Computed values

With PW6B95-D3(BJ)//ωB97X-D3(BJ), we obtain for the reactant complex (RC) for the ligand-exchange reaction TaF5 + Zn(C2H5)2 → Ta(C2H5)F4 + Zn(C2H5)F in the gas phase (in the singlet electronic state) (remark: not checked against measurements) a ΔH(298 K) relative to separated reactants of -28.9 kJ mol⁻¹.

With hybrid DFT (HSE06), we obtain for an O vacancy holding one H in amorphous In-Ga-Zn oxide (In:Ga:Zn = 1:4:1) (mean over sites, Fermi level at the conduction band minimum, against ½O2 and ½H2) (remark: a learned potential made the glass; not checked against measurements) an E_form, charge state +1 of 3.61 eV.

Calculations on chlorine on the silicon site in Pt2Si (I4/mmm, No. 139) with PBEsol + defect scattering theory (remark: not checked against measurements) yield a direction-averaged residual resistivity per atomic percent in the dilute limit of 24.2 μΩ cm per at.%.

Calculations on an inhibitor layer of bis(dimethylamino)dimethylsilane (bound by SiMe2(NMe2)2 → SiC4H12N* + C2H6N*) on bare W(110) (1.48 nm² cell) with r2SCAN+rVV10 (remark: this method missed its lab check on layers' densities and losses) yield an areal density at saturation (limit: no sites left, or further molecules bound more than 1.4 eV less strongly than the first) of 1.3 molecules per nm².

With transition-state theory on optB88-vdW//r2SCAN+rVV10, we obtain for the reaction AlH3(NMe3) → AlH2(NMe3)* + H* (AlH3(NMe3) = trihydrido(trimethylamine)aluminium) on pristine Ru(0001) (1.01 nm² surface unit cell, gas-phase pressure of 10 Pa) (remark: r2SCAN+rVV10 missed its lab check on sticking probabilities) an Arrhenius parameter Ea for the rate constant from the adsorbed state at 250 °C of 0.10 eV, a log10 of the forward rate constant from the adsorbed state (s⁻¹) at 250 °C of 12.8, a log10(k_−1/s⁻¹) for the reverse step at 250 °C of 12.9 and a log10 of the reaction probability per surface collision at 250 °C of 0.0.

Calculations on the oxygen vacancy next to carbon on the oxygen site in monoclinic HfO2 (P21/c, No. 14) (charge +1, spin 1/2, on the O site with 4 Hf at a mean 2.20 Å and the O site with 3 Hf at a mean 2.08 Å, about C1 symmetry, nucleus: C with 4 Hf at 2.12 to 2.37 Å, part of the defect and with the most spin) with hybrid DFT (HSE06) (remark: this charge is never the stable one) yield an A(¹³C) principal value (smallest in magnitude) of -27.8 MHz, a ¹³C hyperfine tensor eigenvalue with the second-largest absolute value of -30.0 MHz, a largest-magnitude principal component of the carbon-13 HFC tensor of 146 MHz and a core-polarization correction to the ¹³C Fermi-contact hyperfine coupling of -68.3 MHz.

Calculations on the oxygen self-interstitial next to the hydrogen interstitial in InGaZnO4 (P2/m, No. 10) (Ga and Zn ordered in rows, charge -1, C1 but nearly Cs symmetry, local vibrational mode: the 3rd highest of 4 found about its light atoms) with DFT (r2SCAN) (remark: its lab check passed, but had no case like this; the defect has a further local mode, which wasn't calculated) yield a ν_harm(¹⁸O) − ν_harm(¹⁶O) for isotopic substitution of the defect O of -6.7 cm^-1.

With ωB97M-V/C-PCM//B3LYP-D4, we obtain for the H3O⁺-promoted hydrolysis of the Si–N bond of the Si3N4 model cluster Si(OH)3-N(SiH3)2 in water (explicit solvation by 3 further H2O, 1 mol dm⁻³ etchant, by an associative mechanism) (remark: this method missed its lab check; ωB97M-V's Si-N barriers are far below those from measured etch rates) a Δ‡G at 25 °C (greatest increase from the reactants or any preceding local minimum) of 56.0 kJ mol⁻¹ and a log₁₀(k_TST/s⁻¹) per bond (25 °C, [etchant] = 1 M) of 3.0.

With r2SCAN+rVV10, we obtain for freestanding monolayer 2H-WSe2 with O2 at the Se site (remark: a lower bound, as the guest's own compounds aren't counted; not checked against measurements) an E_form of the neutral defect, W-rich, O reference: O2 gas of -2.99 eV and an E_form of the neutral defect, Se-rich, O reference: O2 gas of -2.18 eV.

With vdW-DF2, we obtain for atomic nitrogen adsorbed on the clean (111) facet of Ni (θ = 1.20 nm⁻²) a shortest adsorbate–surface N–Ni distance of 1.78 Å.

With ωB97M-V//ωB97X-D3(BJ), we obtain for gaseous IrBr (name: iridium monobromide) (remark: not checked against measurements; includes a large, rough spin-orbit shift) a VEA of 1.63 eV.

With HSE06 on r2SCAN geometries, we obtain for a Zn atom (bonded to 4 O; to 5 O without the defect; 3.96 Å from the defect) at an O vacancy holding one H (charge +1; as H on metal; the missing O was bonded to 1 In and 3 Zn; nearest metals Zn at 1.6 Å, Zn at 2.3 Å, In at 2.3 Å, Zn at 2.9 Å and Zn at 3.6 Å) in amorphous indium zinc oxide with an atomic In:Zn ratio of 1:2 (remark: such values missed their lab check; a learned potential made the glass; includes a lasting rearrangement of the glass) a ⁶⁷Zn NMR quadrupolar coupling parameter C_Q of 16.9 MHz.